Computed values

BEEF-vdW predicts that Ti3MoCo2Si2Ge in Pm (remark: doubtful: the cell and its end members may not have kept one structure) has an energy relative to the composition-weighted average of Ti₃MoCo₂Si₃ and Ti₃MoCo₂Ge₃ in their Amm2 forms of -16.57 meV atom⁻¹.